According to PBEsol, Sn substituting for P (next to 4 In) in In₃Ga₄P₄As₃ (space group R3m, rhombohedral) (1-in-12 replacement) (remark: doubtful: it relaxed to a cell whose proportions differ from the given one's by over 8%) has a total magnetization of the cell of 0.551 μ_B and a largest local magnetic moment (spin contribution) of 0.065 μ_B.
According to r2SCAN, a (0 1 0)-oriented surface of Y₂ScZr₃N₆ (yttrium scandium zirconium nitride) (space group C2/m, monoclinic) (14.7 Å slab) has a ⟨dNN⟩ of 2.236 Å, a film thickness t from the outermost nuclear positions of 13.41 Å and a shortest interatomic distance of 2.123 Å.
According to r2SCAN, a neutral Mg-on-Ti antisite in MgTiZn6 (space group P4/mmm) (32-atom cell, from the pure elements) has a formation enthalpy of 0.7 eV.
According to LDA, TiCrCo2 (space group P4/mmm) has a density of electronic states g(E) within roughly 0.4 eV on either side of the Fermi level of 0.946 states/eV per atom, a spin polarization ratio near the Fermi energy of 34.72 % and a largest local magnetic moment (spin contribution) of 2.134 μ_B.
At the mBEEF level, a (11-20)-oriented surface of RbTmO₂ (rubidium thulium oxide) (space group R-3m, rhombohedral) (3.4 Å slab) shows a net magnetization of 0.5 μ_B/atom.
According to PET-OMat-S+D3(BJ) (machine-learned potential), Ge₆Sn₃SiC₆ (space group Pm, monoclinic) has a VRH shear modulus G of 82.96 GPa, an E_VRH of 201.8 GPa, a maximum zone-centre vibrational frequency of the computational cell of 680.6 cm⁻¹, an alloy formation enthalpy from the Fmm2 parent compounds Ge₃Si₂C₃ and Ge₃Sn₂C₃ of 7.767 meV atom⁻¹, a Hill-averaged Poisson ratio of 0.216 and a HV (empirical estimate) of 12.53 GPa.
According to PBEsol, the (010) surface of Rb2NaMnO4 (space group P21/m) (14.9 Å film) has an EA of 2.6 eV.
At the r2SCAN level, V₂Se₃ (vanadium selenide) (space group P-1, triclinic) (remark: not the ground state) shows a net magnetization of 0.8 μ_B/atom.
At the r2SCAN level, VWSi₄ (vanadium tungsten silicide) (space group P4/mmm, tetragonal) shows an a of 3.168 Å, a c lattice constant of 7.774 Å, a density ρ of 7.388 g cm⁻³, a ⟨dNN⟩ of 2.539 Å and a shortest interatomic distance of 2.481 Å.
At the HSE06 level, Pb substituting for As (site 1 of 2) in Hf₂As (hafnium arsenide) (space group P31m, trigonal) (1-in-9 replacement) shows a density of electronic states g(E) within roughly 0.4 eV on either side of the Fermi level of 0.461 states/eV per atom.
According to HSE06, Cs₄NiO₄ (cesium nickel oxide) (space group C2/m, monoclinic) has a largest local magnetic moment (spin contribution) of 1.026 μ_B.
At the MGGAC level, the (100) surface of MgHg4SeTe4 (space group Imm2) (4.6 Å film) shows an EA of 3.5 eV.
At the r2SCAN level, FeCoNi5Pt (space group Immm) shows a Hill-averaged Poisson ratio of 0.291, an aggregate compressional wave velocity VP of 5.716 km s⁻¹, a transverse sound velocity vt of the polycrystalline aggregate of 3.106 km s⁻¹ and a Debye temperature from elastic wave velocities of 456.7 K.
At the HSE06 level, Zr₄NbC₅ (zirconium niobium carbide) (space group I4/mmm, tetragonal) shows an elastic modulus C33 of 551.6 GPa, an elastic modulus C44 of 189.9 GPa and a Hill-averaged Poisson ratio of 0.189.
At the HSE06 level, a neutral vacant Cd site (site 2 of 3) in Cd₃Zn₃Se₅Te (space group Cm, monoclinic) (supercell of 36 atoms) (remark: doubtful: the run may have ended in a false, metastable or unconverged electronic or spin state) shows a theoretical largest gap near EF of 1.661 eV and a theoretical E_LUMO − E_HOMO of 0.000 eV.
At the LDA level, intermetallic CaNiAl(0 1 0) (space group Pbcm, orthorhombic) (11.2 Å slab) shows a theoretical band gap Eg of 0.0 eV.
According to LDA, Ga substituting for Zn (site 3 of 3) in Zn₃Mo₂O₉ (zinc molybdenum oxide) (space group P2₁/m, monoclinic) (1-in-6 replacement) (remark: doubtful) has a total magnetization of the cell of 0.333 μ_B and a largest local magnetic moment (spin contribution) of 0.111 μ_B.
At the HSE06 level, intermetallic Li₄BaBi₂(10-11) (space group R-3m, rhombohedral) (12.4 Å slab) shows a theoretical lowest direct band-gap energy E_dir of 1.336 eV.
According to r²SCAN+rVV10, cinnabar (HgS) (space group P3221) has an a of 4.161 Å and a c lattice constant of 9.534 Å. When it is measured, a = 4.149, c = 9.495 Å (cinnabar, 298 K, X-ray diffraction).
According to HSE06, the (100) surface of BaMgBiH (space group P4/nmm) (4.7 Å film) has a specific surface energy of 0.6 J m-2.
According to r2SCAN, a neutral vacant Sn site in Zn₂SnSiN₄ (space group I-4, tetragonal) (supercell of 40 atoms) has a total magnetization of the cell of 4 μ_B and a largest local magnetic moment (spin contribution) of 0.605 μ_B.
According to r2SCAN, Ag₂HgGeS₂Se₂(1 1 0) (space group Fmm2, orthorhombic) (11.5 Å slab) has a specific surface energy of 0.4 J m-2.
At the SCAN level, Cl substituting for B in hexagonal vanadium diboride (1-in-16 replacement) (remark: doubtful: it includes the strain energy of another functional's geometry) shows an energy of substitution of 8.7 eV.
At the r2SCAN level, a neutral vacant S site in Mo₃S₃Br (space group R-3, rhombohedral) (supercell of 28 atoms) shows a density of electronic states g(E) within roughly 0.4 eV on either side of the Fermi level of 0.505 states/eV per atom.
At the PET-MAD-S 1.6 (machine-learned potential) level, I substituting for Se in ordered YTe₀.₅Se₀.₅ (space group P6₃/mmc, hexagonal) (1-in-8 replacement) shows an energy of substitution of 2.6 eV.
According to HSE06, Sc₃Te₂S₂ (space group P-1, triclinic) has a density of electronic states g(E) within roughly 0.4 eV on either side of the Fermi level of 0.256 states/eV per atom.
At the PBEsol level, CoPtNi₂Si₅ (cobalt platinum nickel silicide) (space group P3m1, trigonal) shows a density of electronic states g(E) within roughly 0.2 eV on either side of the Fermi level of 0.383 states/eV per atom, a VRH shear modulus G of 47.69 GPa, an E_VRH of 131.1 GPa, an elastic modulus C11 of 239.3 GPa, an elastic modulus C12 of 151.0 GPa and an elastic modulus C13 of 137.8 GPa.
At the PBEsol level, intermetallic ZrTaIr₂ (space group P4/mmm, tetragonal) shows a density of electronic states g(E) within roughly 0.4 eV on either side of the Fermi level of 0.751 states/eV per atom.
According to HSE06, Sr₂SnP₂ (strontium tin phosphide) (space group Cmc2₁, orthorhombic) has a theoretical band gap Eg of 1.1 eV.
According to PBEsol, a (11-20)-oriented surface of ScMoC₂ (scandium molybdenum carbide) (space group P6₃/mmc, hexagonal) (6.2 Å slab) has a density of electronic states g(E) within roughly 0.2 eV on either side of the Fermi level of 0.573 states/eV per atom.
According to r2SCAN, a neutral vacant Y site in YSc₂S₃ (yttrium scandium sulfide) (space group P-3m1, trigonal) (24 atoms per supercell, pure elements as reference) (remark: doubtful) has a formation enthalpy of 0.9 eV.
According to r2SCAN, the (010) surface of Cs2HfCl4Br2 (space group C2/m) (14.7 Å film) has an EA of 2.9 eV.